Computed values

[MACE-MPA-0+D3(BJ) (machine-learned potential)] NiCl2 (nickel(II) chloride), 2D slab: lowest zone-center optical phonon frequency (negative if imaginary) = 163.6 cm⁻¹
[PBE] PbSrTi2O6 (space group No. 123): lowest zone-center optical phonon frequency (negative if imaginary) = -162.2 cm⁻¹, direction-averaged optical dielectric constant = 7.327, zero-frequency electronic refractive index (directional average) = 2.707; vs experiment: Pb0.5Sr0.5TiO3 (alloy): refractive index 2.27 (film, at 532 nm)
[SevenNet-0 (machine-learned potential)] MnZnTiO4 (space group Imma): lowest zone-center optical phonon frequency (negative if imaginary) = -104.1 cm⁻¹
[SevenNet-l3i5 (machine-learned potential)] Rb2Sn2O5 (space group No. 123): lowest zone-center optical phonon frequency (negative if imaginary) = 82.42 cm⁻¹
[PBEsol] MgCdS2 (space group P4/mmm): lowest zone-center optical phonon frequency (negative if imaginary) = 77.40 cm⁻¹
[LDA] SiGe (space group No. 25), under biaxial strain of +3% in the (001) plane, other dimensions fixed: lowest zone-center optical phonon frequency (negative if imaginary) = 74.51 cm⁻¹
[PBE] Al5InN6 (space group No. 157), under biaxial strain of +3% in the (0001) plane, other dimensions fixed: lowest zone-center optical phonon frequency (negative if imaginary) = 167.2 cm⁻¹
[PET-OMat-S (machine-learned potential)] Ni5S8 (space group No. 12): lowest zone-center optical phonon frequency (negative if imaginary) = 118.1 cm⁻¹
[PBEsol] CuAlO2 (cuprous aluminate) (space group No. 160): lowest zone-center optical phonon frequency (negative if imaginary) = 57.58 cm⁻¹
[PBEsol] GaAlAsSb (space group No. 160), [0001]–[1-100] shear strain: +6.75%: lowest zone-center optical phonon frequency (negative if imaginary) = 48.43 cm⁻¹
[PET-MAD-S 1.6 (machine-learned potential)] Na3Cl2I (space group No. 164), (0001) plane strained biaxially by +1.6%: lowest zone-center optical phonon frequency (negative if imaginary) = 65.20 cm⁻¹
[PBEsol] Cs2PdC2 (space group P-3m1): lowest zone-center optical phonon frequency (negative if imaginary) = 26.12 cm⁻¹, direction-averaged optical dielectric constant = 5.462, zero-frequency electronic refractive index (directional average) = 2.337
[MEAM (force field)] rock salt titanium mononitride, (001) plane strained biaxially by +2.4%: lowest zone-center optical phonon frequency (negative if imaginary) = 390.7 cm⁻¹
[PBEsol] MoAl2 (space group No. 123), (001) plane strained biaxially by +1.5%: lowest zone-center optical phonon frequency (negative if imaginary) = 157.1 cm⁻¹
[AM05] L12 TiPt3 (space group Pm-3m), -1.2% biaxial strain in the (001) plane: lowest zone-center optical phonon frequency (negative if imaginary) = 104.5 cm⁻¹
[MACE-MPA-0 (machine-learned potential)] SrTaRu2Si2 (space group No. 99): lowest zone-center optical phonon frequency (negative if imaginary) = 72.13 cm⁻¹